DFT results

crystal  symmetry  system  theory  remark  result
AlN (aluminum nitride)  -  pair made of B incorporated on the Al sublattice and a N interstitial, charge 0, spin 1/2, about Cs symmetry  DFT-HSE06  -  spin population summed over all Al atoms 0.06 electrons; spin population summed over all B atoms 0.00 electrons; spin population summed over all N atoms 0.95 electrons
α-Al2O3  R-3c  Os incorporated on the Al sublattice, charge +3, spin 1, about C1 symmetry  r2SCAN on HSE06 geometries  -  spin population summed over all Al atoms 0.05 electrons; spin population summed over all O atoms 0.69 electrons; spin population summed over all Os atoms 1.26 electrons
Ge  -  pair made of Al at a substitutional site and N at a substitutional site, at the measured lattice, charge -1, spin 1/2, about Cs symmetry  PBEsol on HSE06 geometries  this charge is never the stable one  spin population summed over all Al atoms 0.01 electrons; spin population summed over all Ge atoms 0.88 electrons; spin population summed over all N atoms 0.11 electrons
4H-SiC  P63mc  pair made of Al incorporated on the Si sublattice and B incorporated on the Si sublattice, 4H polytype, charge -1, spin 1/2, on the hexagonal site of Si and the quasi-cubic site of Si, about Cs symmetry  PBEsol on HSE06 geometries  -  spin population summed over all Al atoms 0.01 electrons; spin population summed over all B atoms 0.01 electrons; spin population summed over all C atoms 0.90 electrons; spin population summed over all Si atoms 0.08 electrons
diamond (C)  -  Al–vacancy pair, charge -1, spin 1, about D3d symmetry  r2SCAN on HSE06 geometries  -  spin population summed over all Al atoms 0.04 electrons; spin population summed over all C atoms 1.96 electrons
HfZrO4 (hafnium zirconium oxide)  Pc  pair made of Al incorporated on the Hf sublattice and N incorporated on the O sublattice, polar orthorhombic phase, Hf and Zr in alternate (001) planes, charge +3, spin 1/2, on the O site with 2 Hf and 1 Zr at a mean 2.11 Å, about C1 symmetry  DFT-HSE06  -  spin population summed over all Al atoms 0.02 electrons; spin population summed over all Hf atoms 0.00 electrons; spin population summed over all N atoms 0.58 electrons; spin population summed over all O atoms 0.39 electrons; spin population summed over all Zr atoms 0.02 electrons
zircon-type HfSiO4  -  pair made of Al incorporated on the Si sublattice and a Si-on-Hf antisite defect, charge -2, spin 1/2, about C1 symmetry  PBEsol on HSE06 geometries  -  spin population summed over all Al atoms 0.00 electrons; spin population summed over all Hf atoms 0.02 electrons; spin population summed over all O atoms 0.37 electrons; spin population summed over all Si atoms 0.61 electrons